Computed values

Compound  Case  Functional  Remark  Initial-state Zn 1s binding-energy shift (relative to its element's mean in the defect-free film) [eV]  Initial-state Zn 1s binding-energy shift (relative to the same atom without the defect) [eV]
amorphous ternary oxide containing gallium and zinc in a mole ratio of 1 to 5  Zn atom (bonded to 4 O; to 5 O without the defect; 3.11 Å from the defect) at interstitial H (charge +1; as a hydroxyl; nearest metals Zn at 2.3 Å, Zn at 2.3 Å, Zn at 2.4 Å, Zn at 2.6 Å and Zn at 2.9 Å)  DFT (r2SCAN)  not checked against measurements; a learned potential made the glass; without the cell's charged background, about 0.2 eV higher per unit of positive charge; with the core hole its sign may differ  0.02  0.06
amorphous Ga-Zn oxide (Ga:Zn = 1:1)  Zn atom (bonded to 5 O; 2.65 Å from the defect) at interstitial H (charge +1; as a hydroxyl; nearest metals Zn at 2.3 Å, Ga at 2.6 Å, Ga at 2.6 Å, Zn at 2.6 Å and Zn at 2.7 Å)  DFT (r2SCAN)  not checked against measurements; a learned potential made the glass; without the cell's charged background, about 0.2 eV higher per unit of positive charge; with the core hole its sign may differ  0.42  0.18
amorphous ternary oxide containing indium and zinc in a mole ratio of 1 to 3  Zn atom (bonded to 4 O; 2.36 Å from the defect) at interstitial H (charge +1; as a hydroxyl; nearest metals Zn at 2.4 Å, Zn at 2.5 Å, In at 2.6 Å, In at 2.9 Å and Zn at 2.9 Å)  DFT (r2SCAN)  not checked against measurements; a learned potential made the glass; includes a lasting rearrangement of the glass; without the cell's charged background, about 0.2 eV higher per unit of positive charge; with the core hole its sign may differ  0.01  0.21
amorphous ternary oxide containing gallium and zinc in a mole ratio of 1 to 2  Zn atom (bonded to 4 O; 2.37 Å from the defect) at an O vacancy holding two H (charge +2; as one H on metal and a hydroxyl; the missing O was bonded to 2 Ga and 1 Zn; nearest metals Ga at 1.9 Å, Ga at 1.9 Å, Ga at 2.9 Å, Zn at 3.0 Å and Zn at 3.3 Å)  DFT (r2SCAN)  not checked against measurements; a learned potential made the glass; without the cell's charged background, about 0.2 eV higher per unit of positive charge; with the core hole its sign may differ  -0.23  -0.11
amorphous In-Zn oxide (In:Zn = 1:5)  Zn atom (bonded to 4 O; 3.75 Å from the defect) at an O vacancy (charge +2; the missing O was bonded to 4 Zn; nearest metals Zn at 1.9 Å, Zn at 1.9 Å, Zn at 2.1 Å, Zn at 2.3 Å and Zn at 3.4 Å)  DFT (r2SCAN)  not checked against measurements; a learned potential made the glass; includes a lasting rearrangement of the glass; without the cell's charged background, about 0.2 eV higher per unit of positive charge; with the core hole its sign may differ  0.80  0.29
amorphous In-Ga-Zn oxide (In:Ga:Zn = 1:3:6)  Zn atom (bonded to 4 O; 3.44 Å from the defect) at an O vacancy holding one H (charge +1; as H on metal; the missing O was bonded to 1 Ga and 3 Zn; nearest metals Ga at 1.7 Å, Zn at 2.0 Å, Zn at 2.1 Å, Zn at 2.6 Å and Zn at 3.4 Å)  DFT (r2SCAN)  not checked against measurements; a learned potential made the glass; without the cell's charged background, about 0.2 eV higher per unit of positive charge; with the core hole its sign may differ  -0.10  0.13
amorphous In-Ga-Zn oxide (In:Ga:Zn = 1:3:2)  Zn atom (bonded to 4 O; 2.79 Å from the defect) at interstitial H (charge -1; as H on metal; nearest metals Ga at 1.8 Å, Zn at 1.8 Å, Zn at 2.8 Å, In at 2.9 Å and Ga at 3.1 Å)  DFT (r2SCAN)  not checked against measurements; a learned potential made the glass; usually not the lowest form at this charge; without the cell's charged background, about 0.2 eV higher per unit of positive charge; with the core hole its sign may differ  -0.20  -0.10
amorphous ternary oxide containing indium and zinc in a mole ratio of 2 to 1  Zn atom (bonded to 4 O; 2.62 Å from the defect) at an O vacancy with one H 3.3 Å away (charge -1; as H on metal; the missing O was bonded to 3 In and 1 Zn; the metals nearest to the vacant site are In at 1.8 Å, In at 1.9 Å, In at 2.0 Å, In at 3.4 Å and In at 3.5 Å)  DFT (r2SCAN)  not checked against measurements; a learned potential made the glass; metals trap two of the electrons, and in HSE06 such forms are almost never as stable as charge +1; without the cell's charged background, about 0.2 eV higher per unit of positive charge; with the core hole its sign may differ  -0.07  0.14